Simulation summary

Crystal; Space group; System; Method; Remark; Calculated band gap [eV]
MgO5TiZr; C2/m, no. 12; (100) face, 10.0 Å thick film; HSEsol; -; 4.4
CoVO4; Cmcm; (110) surface, 13.5 Å film; PBEsol; -; 0.2
ClHOSr; P6_3mc, no. 186; (11-20) face, 10.3 Å thick film; HSE06; -; 5.8
AsCuSe2; Pnma, no. 62; free-standing 2D crystal, 1-layer-thick film; r²SCAN+rVV10; doubtful: the gap is so narrow that the bands may be crossed or inverted; 0.0
SbScTe; Pnma, no. 62; (100) face, 15.0 Å thick film; HSE06; -; 0.0
ordered Ba1.5Ca0.5LaNbO6; Pm, no. 6; -; revM11; -; 10.6
MnTa2; I4/mmm, no. 139; (001) face, 14.5 Å thick film; HSE06; -; 0.0
AgBi3Te4; I4/mmm, no. 139; -; OFR2; -; 0.0
Ca2NNaTe; C2/m, no. 12; -; HSE06; -; 1.0
Ba2HfO4; I4/mmm, no. 139; (001) face, 6.7 Å thick film; HSE06@PBE; doubtful: the cell, or its vacuum, may be too small for this result; 3.9
BiHfMg; P4/nmm, no. 129; (100) face, 4.3 Å thick film; HISS+SOC; -; 0.0
C2In2VZr3; P3m1, no. 156; (11-20) face, 4.9 Å thick film; PBEsol; -; 0.0
GaO3Ti; R3c, no. 161; -; PBEsol+DMFT; -; 0.9
MgRuNiGa; F-43m; (110) surface, 4.2 Å film; HSE06; -; 0.0
LaPd2Sc; P4/mmm, no. 123; (110) face, 9.5 Å thick film; HSE06; -; 0.0
CaGePd; P2_1/c, no. 14; (010) face, 11.4 Å thick film; PBEsol; -; 0.0